Compound  Space group  System  Method  Remark  Result
MgO  Fm-3m  Ti on Mg's site next to a vacancy of Mg, charge +2, spin 1, about C2v symmetry, nucleus: Ti with 6 O at 1.88 to 2.10 Å, part of the defect, 4.58 Å from the atom with the most spin  r2SCAN on HSE06 geometries  not checked against measurements; HSE06, which gave the structure, may spread the hole too far  e²qQ/h of ⁴⁷Ti -14.1 MHz
C vacancy near the SiO2/4H-SiC(11-20) interface  -  4H-SiC side of interface 1, depth 6.9 Å, site with 4 Si neighbors  hybrid DFT (HSE06)  one site in one model; this method missed its lab check  effective correlation energy U_eff at charge state +1 0.06 eV; effective correlation energy U_eff at charge state 0 1.19 eV; effective correlation energy U_eff at charge state -1 -0.14 eV
amorphous InGaZnO4 quenched at 270 K/ps  -  O atom (of a hydroxyl; neighbours In at 2.15 Å (which has 5 O), Zn at 2.30 Å (5 O), In at 2.42 Å (5 O); H at 0.974 Å; 0.97 Å from the defect) at interstitial H (charge +1; as a hydroxyl; nearest metals Zn at 2.6 Å, In at 2.6 Å, In at 2.7 Å, Zn at 2.9 Å and Ga at 3.2 Å)  LAK on r2SCAN geometries  such values missed their lab check; a learned potential made the glass; includes a lasting rearrangement of the glass; the sign means little, as η is near 1  C_Q (e²qQ/h) of ¹⁷O -5.89 MHz; asymmetry parameter of the nuclear quadrupole interaction 0.86
β-Si3N4  -  Ag(i), charge 0, spin 1/2, about C3h symmetry, nucleus: Si with 4 N at 1.73 to 1.74 Å, 6.05 Å from the atom with the most spin, mean of 6 alike  DD-PBE0 on HSE06 geometries  -  integrated spin magnetization in the atom's Voronoi volume 0.001 electrons
4H-SiC  -  Ca(Si), 4H polytype, charge +1, spin 3/2, on the quasi-cubic site of Si, about Cs symmetry, nucleus: Ca with 5 C at 2.24 to 2.98 Å, part of the defect, 2.25 Å from the atom with the most spin  DD-PBE0 on HSE06 geometries  a state with opposed spins is lower; the ground state is unsure  calcium-43 NQCC -0.67 MHz; integrated spin magnetization in the atom's Voronoi volume 0.219 electrons
O4 Sn1 Zn2  P4122  C(i), under the most favourable growth conditions for the dopant, Δμ_C = 0 eV relative to the elemental phase  r2SCAN with HSE06 band edges  a lower state may be missing; not checked against measurements  defect formation energy of the +2 charge state for EF at the valence band edge -1.05 eV; defect formation energy of the +1 charge state for EF at the valence band edge 1.76 eV; defect formation energy of the 0 charge state for EF at the valence band edge 4.68 eV
amorphous oxide with a metal composition of In:Ga:Zn = 2:3:1  -  O atom (bonded to 2 In, 1 Ga and 1 Zn; 2.91 Å from the defect) at interstitial H (charge -1; as H on metal; nearest metals Ga at 1.9 Å, In at 1.9 Å, Ga at 3.0 Å, Ga at 3.2 Å and Ga at 3.3 Å)  DFT (r2SCAN)  not checked against measurements; a learned potential made the glass; usually not the lowest form at this charge; without the cell's charged background, about 0.2 eV higher per unit of positive charge; with the core hole its sign may differ  initial-state contribution to the O 1s binding energy shift from the average over O atoms in the defect-free film -0.51 eV; defect-induced initial-state shift in the O 1s binding energy of the same atom -0.05 eV
reaction Si2H6* → 2 SiH3* on Si-terminated MnP-type RhSi(011) (axes b < a < c) precovered with 12.6 Si per nm²  -  slab cell with a surface area of 1.58 nm²  harmonic transition-state theory on rev-vdW-DF2  this method missed its lab check on clean surfaces' barriers; the search may have missed a lower arrangement of the layer  log10 of the forward rate coefficient in s⁻¹ at 200 °C 3.8; log10 of the forward rate coefficient in s⁻¹ at 300 °C 5.2; log10 of the forward rate coefficient in s⁻¹ at 400 °C 6.2; log10 of the reverse rate constant in s⁻¹ at 300 °C, per site at unit coverages -3.5; reactive sticking coefficient at 300 °C (log10) -6.2
elementary step ScI2(ads) + H(ads) → ScI(ads) + HI(ads) on ScSi(010) (Sc/Si termination, axes c < a < b)  -  -  RPBE//rev-vdW-DF2  this method puts whole depositions too far uphill  reaction energy with each species adsorbed separately 3.05 eV
NH-terminated TiN(111) (1 ML of NH on the sites of the next N layer)  -  surface N atom (bonded to 3 Ti, and to Si of the adsorbate; 0.1 Å above the adsorbate-free surface's top heavy atom) beside the adsorbed product of the step N-H* + SiH2Cl2 → N-SiH2Cl* + HCl, θ = 1.08 nm⁻²  r2SCAN on r2SCAN+rVV10 geometries  an idealized termination; the product may have lower forms  Bader charge on N in the ground state -1.89 e; final-state partial charge on N from Bader analysis, including the charge of the core hole -1.55 e
amorphous In-Ga-Zn oxide (In:Ga:Zn = 3:1:1)  -  O atom (bonded to 2 In, 1 Ga and 1 Zn; 2.87 Å from the defect) at an O vacancy (charge 0; the missing O was bonded to 1 In and 2 Ga; nearest metals In at 1.5 Å, Ga at 1.6 Å, Ga at 2.4 Å, Zn at 2.7 Å and In at 3.4 Å)  HSE06 on r2SCAN geometries  such values missed their lab check; a learned potential made the glass  C_Q (e²qQ/h) of ¹⁷O 3.40 MHz
In1 P1  F-43m  F_i at the 90° In-core Shockley partial, Burgers vector 1/6⟨112⟩, line along ⟨110⟩, glide plane (111), core structure: glide set, with the double-period reconstruction, one defect per 16.7 Å of line  dielectric-dependent r2SCAN hybrid on r2SCAN geometries  the same calculation in r2SCAN missed its lab check in Si; includes the potential of a charged line, which depends on the cell  defect–dislocation binding energy (>0 attractive), Fermi level 64% up the band gap, core charge +1, bulk charge -1 1.25 eV
first intermediate in the aqueous cleavage of the Si-O bond of Si(OSiH3)2(OH)-OH (a cluster model of SiO2) by F⁻ with NH4⁺  -  3 further explicit waters, etchant at 1 mol/L, its parts already together, associative path; at this point: adduct  ωB97M-V/SMD//B3LYP-D4  -  Wiberg bond index of the Si–O bond to the leaving group 0.71; IAO net charge q(Si) of the central atom 1.89 e; IAO partial charge of the leaving oxygen atom -0.92 e; Wiberg bond index of the newly formed Si–F bond 0.45
Ir  Fm-3m  ruthenium atoms randomly occupying iridium lattice sites, c = 5.8/100 per lattice site  LDA on PBEsol geometries  -  N(EF) 0.87 states/(eV atom)
the reaction CF3CCHC(CF2)O* → CF2CCHC(CF2)O* + F* on Al/Cu-terminated θ-CuAl2(101)  -  -  harmonic transition-state theory on r2SCAN+rVV10//rev-vdW-DF2  the same calculation in rev-vdW-DF2 missed its lab check on barriers  log10 of the forward rate coefficient in s⁻¹ at 200 °C 10.4; log10 of the forward rate coefficient in s⁻¹ at 300 °C 10.7; log10 of the forward rate coefficient in s⁻¹ at 400 °C 11.0; log10 of the reverse rate constant in s⁻¹ at 300 °C, per site at unit coverages -1.1
the reaction CH3CHCH2* → CH2CHCH2* + H* on Si-terminated IrSi(011) (axes b < a < c) precovered with 15.3 Si per nm²  -  1.57 nm² cell  RPBE//rev-vdW-DF2  not checked against measurements; the surface itself rearranges; an adsorbed state may be short-lived; the layer is metastable  reaction energy with each species adsorbed separately 0.13 eV